Calculated properties

We ran HSE06 (partly with r2SCAN force constants) + T-matrix and Boltzmann transport on Cr incorporated on the Sn sublattice (CrSn) in rutile SnO₂ (P4₂/mnm, No. 136) (neutral, 2 unpaired electrons, 1e20 defects/cm³, averaged over directions) (remark: the same calculation in r2SCAN missed its lab check; leaves out scattering by the defect's spin or reorientation) and found that its lattice thermal conductivity at room temperature with a boundary scattering length of 20 nm is 10.9 W/m-K, its lattice thermal conductivity at room temperature with a boundary scattering length of 100 nm is 20.2 W/m-K and its lattice thermal conductivity at room temperature with a boundary scattering length of 1000 nm is 31.7 W/m-K.
We ran HSE06 (partly with r2SCAN force constants) + T-matrix and Boltzmann transport on Mn incorporated on the In sublattice (MnIn) in bixbyite In₂O₃ (Ia3̄, No. 206) (C2-symmetric In site, charge +2, 2 unpaired electrons, no free-carrier scattering) (remark: the same calculation in r2SCAN missed its lab check on dopants that give free carriers; the defect's scattering is probably a little low; leaves out scattering by the defect's spin or reorientation) and found that its κph (T = 300 K, n_def = 1 × 10¹⁷ cm⁻³) is 12.8 W/m-K, its lattice thermal conductivity κL (300 K, 1e18 defects/cm³) is 12.7 W/m-K, its phononic thermal conductivity at room temperature with 1 × 10¹⁹ defects per cubic centimetre is 12.4 W/m-K, its kph (300 K, defect conc. 1e20 cm⁻³) is 10.3 W/m-K and its κ_lat(300 K) at a defect concentration of 1×10²¹ cm⁻³ is 5.96 W/m-K.
We ran r2SCAN + T-matrix and Boltzmann transport on Ta on In's site in wurtzite InN (P63mc) (charge +2, no free-carrier scattering, averaged over directions) (remark: this method missed its lab check on dopants that give free carriers; the defect's scattering is probably a little low) and found that its κph (T = 300 K, n_def = 1 × 10¹⁷ cm⁻³) is 118 W/m-K, its lattice thermal conductivity κL (300 K, 1e18 defects/cm³) is 117 W/m-K, its phononic thermal conductivity at room temperature with 1 × 10¹⁹ defects per cubic centimetre is 108 W/m-K, its kph (300 K, defect conc. 1e20 cm⁻³) is 70.4 W/m-K and its κ_lat(300 K) at a defect concentration of 1×10²¹ cm⁻³ is 27.3 W/m-K.
We ran r2SCAN + T-matrix and Boltzmann transport on Cr incorporated on the In sublattice (CrIn) in zinc-blende InAs (charge +1, 2 unpaired electrons, no free-carrier scattering, 1e20 defects/cm³) (remark: this method missed its lab check on dopants that give free carriers; the defect's scattering is probably a little low; leaves out scattering by the defect's spin or reorientation; the host's gap nearly or wholly closes in this functional) and found that its lattice thermal conductivity at room temperature with a boundary scattering length of 20 nm is 2.77 W/m-K, its lattice thermal conductivity at room temperature with a boundary scattering length of 100 nm is 5.58 W/m-K and its lattice thermal conductivity at room temperature with a boundary scattering length of 1000 nm is 10.7 W/m-K.
We ran PBEsol (partly with r2SCAN force constants) + T-matrix and Boltzmann transport on N incorporated on the Sb sublattice (NSb) in GaSb-I (neutral, 1e20 defects/cm³) (remark: the same calculation in r2SCAN missed its lab check; the host's gap nearly or wholly closes in this functional; sensitive to a small gap between the defect's levels) and found that its lattice thermal conductivity at room temperature with a boundary scattering length of 20 nm is 2.97 W/m-K, its lattice thermal conductivity at room temperature with a boundary scattering length of 100 nm is 5.87 W/m-K and its lattice thermal conductivity at room temperature with a boundary scattering length of 1000 nm is 11.8 W/m-K.
We ran r2SCAN + T-matrix and Boltzmann transport on Nb incorporated on the Ga sublattice (NbGa) in cubic GaAs (charge +1, 1 unpaired electron, no free-carrier scattering, 1e20 defects/cm³) (remark: this method missed its lab check on dopants that give free carriers; leaves out scattering by the defect's spin or reorientation; sensitive to a small gap between the defect's levels) and found that its κL (300 K, defect mass perturbation only) is 40.3 W/m-K.
When Co on B's site in BN (F-43m) (neutral, 2 unpaired electrons) is calculated with r2SCAN + T-matrix and Boltzmann transport (remark: this method missed its lab check; leaves out scattering by the defect's spin or reorientation; rough, as its electronic state depends on the k-points; the force constants are rough), the κph (T = 300 K, n_def = 1 × 10¹⁷ cm⁻³) is 810 W/m-K, the lattice thermal conductivity κL (300 K, 1e18 defects/cm³) is 777 W/m-K, the phononic thermal conductivity at room temperature with 1 × 10¹⁹ defects per cubic centimetre is 611 W/m-K and the kph (300 K, defect conc. 1e20 cm⁻³) is 286 W/m-K.
We ran HSE06 (partly with r2SCAN force constants) + T-matrix and Boltzmann transport on Au on Zn's site in wurtzite ZnO (P63mc) (charge +1, Au relaxed off the site, no free-carrier scattering, 1e20 defects/cm³) (remark: the same calculation in r2SCAN missed its lab check on dopants that give free carriers; the defect's scattering is probably a little low) and found that its κ_lat perpendicular to c at room temperature is 27.0 W/m-K and its phonon thermal conductivity parallel to the c-axis at room temperature is 29.9 W/m-K.
We ran r2SCAN + T-matrix and Boltzmann transport on S incorporated on the Sb sublattice (SSb) in B3 AlSb (charge +1, no free-carrier scattering, 1e20 defects/cm³) (remark: this method missed its lab check on dopants that give free carriers; the defect's scattering is probably a little low) and found that its lattice thermal conductivity κL at room temperature including only the force-constant perturbation of the defect is 39.4 W/m-K.
We ran PBEsol (partly with r2SCAN force constants) + T-matrix and Boltzmann transport on B incorporated on the In sublattice (BIn) in ZnInGaO₄ (R3m, No. 160) (ordered model, charge +3, 1 unpaired electron, B relaxed off the site, no free-carrier scattering, 1e20 defects/cm³) (remark: the same calculation in r2SCAN missed its lab check on dopants that give free carriers; the defect's scattering is probably a little low; leaves out scattering by the defect's spin or reorientation; the real, disordered material conducts heat much less well) and found that its κ_lat perpendicular to c at room temperature is 15.3 W/m-K and its phonon thermal conductivity parallel to the c-axis at room temperature is 11.5 W/m-K.
When Mo incorporated on the Si sublattice (MoSi) in 4H-SiC (4H polytype, quasi-cubic (k) Si site, charge +1, 1 unpaired electron, no free-carrier scattering, 1e20 defects/cm³, averaged over directions) is calculated with PBEsol (partly with r2SCAN force constants) + T-matrix and Boltzmann transport (remark: the same calculation in r2SCAN missed its lab check on dopants that give free carriers; the defect's scattering is probably a little low; leaves out scattering by the defect's spin or reorientation; rough, as its electronic state depends on the k-points; the force constants are rough; sensitive to a small gap between the defect's levels), the lattice thermal conductivity κL at room temperature including only the force-constant perturbation of the defect is 233 W/m-K.
When interstitial Mg in zinc-blende AlP (F-43m) (charge +2, no free-carrier scattering) is calculated with PBEsol (partly with r2SCAN force constants) + T-matrix and Boltzmann transport (remark: the same calculation in r2SCAN missed its lab check on dopants that give free carriers; the defect's scattering is probably a little low), the κph (T = 300 K, n_def = 1 × 10¹⁷ cm⁻³) is 82.6 W/m-K, the lattice thermal conductivity κL (300 K, 1e18 defects/cm³) is 82.0 W/m-K, the phononic thermal conductivity at room temperature with 1 × 10¹⁹ defects per cubic centimetre is 76.9 W/m-K, the kph (300 K, defect conc. 1e20 cm⁻³) is 54.1 W/m-K and the κ_lat(300 K) at a defect concentration of 1×10²¹ cm⁻³ is 25.1 W/m-K.